DFT results

At the DD-PBE0 on HSE06 geometries level, a pair made of a Be interstitial and a B atom occupying a Ga lattice site in Ga1 N1 (charge +1, spin 1/2, about Cs symmetry, nucleus: Ga with 4 N at 1.93 to 1.95 Å, 4.81 Å from the atom with the most spin, mean of 2 alike) (remark: this charge is never the stable one) shows a nuclear quadrupole coupling constant (NQCC) of gallium-69 of 2.78 MHz and a site spin magnetisation (Voronoi-cell integration) of 0.005 electrons.